Calculated properties

Compound & System & Functional & Remark & Oxygen-17 quadrupolar coupling C_Q [MHz] & Asymmetry parameter of the nuclear quadrupole interaction \\
\hline
amorphous InGaZnO$_4$ with a low mass density of 4.75 g cm⁻³ & O atom (bonded to 2 In and 2 Zn; 3.47 Å from the defect) at an O vacancy (charge +2; the missing O was bonded to 1 In, 1 Ga and 1 Zn; nearest metals Ga at 2.1 Å, In at 2.5 Å, Zn at 2.5 Å, In at 3.3 Å and Ga at 3.4 Å) & DFT-r2SCAN & such values missed their lab check; a learned potential made the glass & 2.47 & 0.38 \\